DFT results

With SevenNet-0 (machine-learned potential), we obtain for tetragonal Zn2Sr3K (P4mm) a second-order elastic constant C44 of 4.66 GPa, a polycrystalline Poisson's ratio ν (Hill average) of 0.293, a polycrystalline P-wave velocity of 2.826 km/s, a polycrystalline transverse sound velocity of 1.528 km/s and a Debye characteristic temperature from elastic data of 147.4 K.
With HSE06, we obtain for YScPd2 (Fm-3m) a second-order elastic constant C44 of 22.25 GPa, a polycrystalline Poisson's ratio ν (Hill average) of 0.375, a polycrystalline P-wave velocity of 4.380 km/s, a polycrystalline transverse sound velocity of 1.959 km/s and a Debye characteristic temperature from elastic data of 243.1 K.
Calculations on tetragonal InV2 (I4/mmm) with PET-MAD-S 1.6 (machine-learned potential) yield a second-order elastic constant C44 of 95.54 GPa, a polycrystalline Poisson's ratio ν (Hill average) of 0.303, a polycrystalline P-wave velocity of 5.481 km/s, a polycrystalline transverse sound velocity of 2.915 km/s and a Debye characteristic temperature from elastic data of 386.5 K.
Calculations on ZnIn6SiN8 (P-42m) with PBEsol yield a second-order elastic constant C44 of 85.95 GPa, a polycrystalline Poisson's ratio ν (Hill average) of 0.319, a polycrystalline P-wave velocity of 5.893 km/s, a polycrystalline transverse sound velocity of 3.041 km/s and a Debye characteristic temperature from elastic data of 419.9 K.
With rigid-ion Morse (force field), we obtain for rhombohedral Sc4Sr3O9 (R-3m) a second-order elastic constant C44 of 55.20 GPa, a maximum zone-centre phonon frequency ω_max of the modelled cell of 873.8 cm⁻¹, a polycrystalline Poisson's ratio ν (Hill average) of 0.280, a polycrystalline P-wave velocity of 7.158 km/s, a polycrystalline transverse sound velocity of 3.957 km/s and a Debye characteristic temperature from elastic data of 542.6 K.
With LDA, we obtain for trigonal Ga3InTe2S2 (P3m1) a second-order elastic constant C44 of 11.66 GPa and a polycrystalline Poisson's ratio ν (Hill average) of 0.261.
With PET-OMAD-S (machine-learned potential), we obtain for rhombohedral GaIn3PAs3 (R3m) a second-order elastic constant C44 of 24.01 GPa, a polycrystalline Poisson's ratio ν (Hill average) of 0.297, an empirical Vickers hardness estimate of 4.132 GPa, a polycrystalline P-wave velocity of 4.226 km/s, a polycrystalline transverse sound velocity of 2.270 km/s and a Debye characteristic temperature from elastic data of 254.1 K.
Calculations on stannite-type SnHgCu2Te4 with PBEsol yield a second-order elastic constant C44 of 26.94 GPa, a polycrystalline Poisson's ratio ν (Hill average) of 0.334, a polycrystalline P-wave velocity of 3.385 km/s, a polycrystalline transverse sound velocity of 1.688 km/s and a Debye characteristic temperature from elastic data of 182.5 K.
Calculations on rhombohedral AlRbC2O6 (R-3) with PET-OMat-S (machine-learned potential) yield a second-order elastic constant C44 of 19.03 GPa, a polycrystalline Poisson's ratio ν (Hill average) of 0.260, a polycrystalline P-wave velocity of 5.914 km/s, a polycrystalline transverse sound velocity of 3.368 km/s and a Debye characteristic temperature from elastic data of 478.6 K.
With SevenNet-0 (machine-learned potential), we obtain for tetragonal AgCuBa2N (P4/mmm) a second-order elastic constant C44 of 14.66 GPa, a polycrystalline Poisson's ratio ν (Hill average) of 0.322, a polycrystalline P-wave velocity of 3.412 km/s, a polycrystalline transverse sound velocity of 1.747 km/s and a Debye characteristic temperature from elastic data of 196.5 K.
With Stillinger-Weber (force field), we obtain for trigonal Zn3S2Te (P3m1) a second-order elastic constant C44 of 27.15 GPa, a polycrystalline Poisson's ratio ν (Hill average) of 0.344, a polycrystalline P-wave velocity of 5.745 km/s, a polycrystalline transverse sound velocity of 2.805 km/s and a Debye characteristic temperature from elastic data of 330.4 K.
Calculations on trigonal ZrLiNaF6 (P312) with PET-MAD-S 1.6 (machine-learned potential) yield a second-order elastic constant C44 of 21.27 GPa, a polycrystalline Poisson's ratio ν (Hill average) of 0.271, a polycrystalline P-wave velocity of 4.312 km/s, a polycrystalline transverse sound velocity of 2.417 km/s and a Debye characteristic temperature from elastic data of 338.7 K.
Calculations on TaNb3C3 (R3m) with PBEsol yield a second-order elastic constant C44 of 109.3 GPa, a polycrystalline Poisson's ratio ν (Hill average) of 0.280, a polycrystalline P-wave velocity of 6.973 km/s, a polycrystalline transverse sound velocity of 3.857 km/s and a Debye characteristic temperature from elastic data of 555.8 K.
Calculations on trigonal Ge2P2Te5 (P-3m1) with LDA yield a second-order elastic constant C44 of 39.58 GPa and a polycrystalline Poisson's ratio ν (Hill average) of 0.214.
With PET-MAD-S 1.6+D3(BJ) (machine-learned potential), we obtain for Ba2SrNSb (P4/mmm) a second-order elastic constant C44 of 35.54 GPa, a polycrystalline Poisson's ratio ν (Hill average) of 0.220, a polycrystalline P-wave velocity of 4.064 km/s, a polycrystalline transverse sound velocity of 2.435 km/s and a Debye characteristic temperature from elastic data of 256.2 K.
With SevenNet-l3i5+D3(BJ) (machine-learned potential), we obtain for ZnHgSn2O6 (R3) a second-order elastic constant C44 of 64.69 GPa, a polycrystalline Poisson's ratio ν (Hill average) of 0.316, a polycrystalline P-wave velocity of 5.599 km/s, a polycrystalline transverse sound velocity of 2.902 km/s and a Debye characteristic temperature from elastic data of 418.4 K.
With PET-MAD-S 1.6 (machine-learned potential), we obtain for rhombohedral BaFrF3 (R3c) a second-order elastic constant C44 of 10.35 GPa, a maximum zone-centre phonon frequency ω_max of the modelled cell of 393.6 cm⁻¹, a polycrystalline Poisson's ratio ν (Hill average) of 0.372, a polycrystalline P-wave velocity of 2.847 km/s, a polycrystalline transverse sound velocity of 1.284 km/s and a Debye characteristic temperature from elastic data of 145.7 K.
With SevenNet-l3i5 (machine-learned potential), we obtain for tetragonal CrTi4 (I4/m) a second-order elastic constant C44 of 0.93 GPa, a polycrystalline Poisson's ratio ν (Hill average) of 0.467, a polycrystalline P-wave velocity of 4.822 km/s, a polycrystalline transverse sound velocity of 1.199 km/s and a Debye characteristic temperature from elastic data of 162.0 K.
With PET-MAD-S 1.6 (machine-learned potential), we obtain for hexagonal LaTeF (P6_3/mmc) a second-order elastic constant C44 of 31.67 GPa, a polycrystalline Poisson's ratio ν (Hill average) of 0.289, a polycrystalline P-wave velocity of 4.189 km/s, a polycrystalline transverse sound velocity of 2.283 km/s and a Debye characteristic temperature from elastic data of 262.3 K.
Calculations on trigonal Ta2SrBa3Se9 (P-3m1) with MACE-MPA-0 (machine-learned potential) yield a second-order elastic constant C44 of 14.30 GPa, a polycrystalline Poisson's ratio ν (Hill average) of 0.299, a polycrystalline P-wave velocity of 3.110 km/s, a polycrystalline transverse sound velocity of 1.666 km/s and a Debye characteristic temperature from elastic data of 174.8 K.
Calculations on tetragonal AlPd2Ta (P4/mmm) with PET-OMat-S (machine-learned potential) yield a second-order elastic constant C44 of 104.2 GPa, a polycrystalline Poisson's ratio ν (Hill average) of 0.317, a polycrystalline P-wave velocity of 4.903 km/s, a polycrystalline transverse sound velocity of 2.540 km/s and a Debye characteristic temperature from elastic data of 340.6 K.
Calculations on cubic SnPdLuLi (F-43m) with SG4 yield a second-order elastic constant C44 of 78.76 GPa, a polycrystalline Poisson's ratio ν (Hill average) of 0.258, a polycrystalline P-wave velocity of 4.247 km/s, a polycrystalline transverse sound velocity of 2.426 km/s and a Debye characteristic temperature from elastic data of 307.4 K.
Calculations on Zn2Hg3Te5 (I-4m2) with PBEsol yield a second-order elastic constant C44 of 24.07 GPa, a polycrystalline Poisson's ratio ν (Hill average) of 0.332, a polycrystalline P-wave velocity of 3.071 km/s, a polycrystalline transverse sound velocity of 1.542 km/s and a Debye characteristic temperature from elastic data of 162.7 K.
Calculations on tetragonal AlAgTa (I4mm) with PET-OMat-S (machine-learned potential) yield a second-order elastic constant C44 of 74.01 GPa, a polycrystalline Poisson's ratio ν (Hill average) of 0.338, a polycrystalline P-wave velocity of 4.367 km/s, a polycrystalline transverse sound velocity of 2.161 km/s and a Debye characteristic temperature from elastic data of 281.0 K.